Simulation summary

Within DFT (PBEsol), hexagonal CsRbBr2 in #187 is found to have a mean electronic relative permittivity of 2.648, a long-wavelength refractive index (mean over directions) of 1.627 and a birefringence (extraordinary less ordinary index) of 0.040.